Task: estimate the r2SCAN result for In2AuBi intermetallic in F-43m (lattice parameters set to Li2AuBi values).
Answer: computed band gap 0.00 eV

Task: estimate the CHGNet 0.3.0 (machine-learned potential) result for a 2D sheet of Hf2SSe4Te3Zr2 (uniaxially strained by -2% along a shortest lattice vector).
Answer: energy relative to the unstrained cell 0.987 meV/atom and uniaxial stress, positive in tension -0.361 N/m

Task: estimate the PBEsol result for Cs2GeI6Pb in Fm-3m.
Answer: birefringence (extraordinary less ordinary index) 0.000

Q: What does PBE give for a 2D sheet of MoSeTe (-1.2% in-plane uniaxial strain perpendicular to the shortest lattice vector)?
A: The energy relative to the unstrained cell is 1.447 meV/atom and the uniaxial stress, positive in tension is -1.081 N/m.

Q: What does PET-MAD-S 1.6 (machine-learned potential) give for BaCdSn2 in Amm2 (remark: without LO-TO splitting)?
A: The highest zone-center phonon frequency is 160 cm-1.

Task: estimate the PBE result for CoCrO3 (cobalt chromium oxide) in R32 (remark: doubtful).
Answer: hole mass (harmonic mean over directions) 7.001 m_e

Q: What does GFN1-xTB (tight binding) give for GeSi9 in I-4m2?
A: The computed smallest direct gap is 0.462 eV.

Q: What does PBE0@PBE give for a 2D sheet of MgSn2O3 (magnesium tin oxide)?
A: The computed band gap is 3.89 eV.

Q: What does LDA give for SeTeZn2 in Pm (Pm chemical order, 44% hetero-pairs) (remark: doubtful: it includes the strain energy of another functional's geometry)?
A: The formation energy is -0.49 eV/atom.

Task: estimate the r2SCAN result for BiSSbZn in P4/nmm (3 GPa).
Answer: lattice constant a 4.509 Å, lattice constant c 9.142 Å, density 7.651 g/cm³ and mean distance to the nearest neighbour 2.734 Å

Q: What does PET-OMat-S (machine-learned potential) give for Fe6CoPt intermetallic in P4/mmm?
A: The volume is 12.3 Å³/atom.

Task: estimate the PBE result for a 2D sheet of SSeZr.
Answer: mean electron effective mass 0.44 m_e